Simulation summary

## free-standing (001) slab of monoclinic (P21/c) Hf₀.₅Zr₀.₅O₂ with 6 cation layers, Hf and Zr occupying alternate planes, -1.5% equibiaxial strain, adsorbate-free
r²SCAN+rVV10 results
remark: not checked against measurements
ECN of cation layer 1 from the higher-vacuum-level face: 4.9
ECN of cation layer 2 from the higher-vacuum-level face: 6.2
ECN of cation layer 3 from the higher-vacuum-level face: 6.5
ECN of cation layer 4 from the higher-vacuum-level face: 6.5
ECN of cation layer 5 from the higher-vacuum-level face: 6.2
ECN of cation layer 6 from the higher-vacuum-level face: 4.8

## free-standing (001) slab of polar orthorhombic (Pca21) ZrO₂ with 8 cation layers, spontaneous polarization along c, positive termination takes up 1 OH⁻ and negative termination 1 H⁺, both per 27 Å²
r²SCAN+rVV10 results
remark: not checked against measurements
effective coordination number (ECoN) of cation layer 1 from the positive polar face: 5.5
effective coordination number (ECoN) of cation layer 2 from the positive polar face: 6.8
effective coordination number (ECoN) of cation layer 3 from the positive polar face: 6.8
effective coordination number (ECoN) of cation layer 4 from the positive polar face: 6.8
effective coordination number (ECoN) of cation layer 5 from the positive polar face: 6.8
effective coordination number (ECoN) of cation layer 6 from the positive polar face: 6.8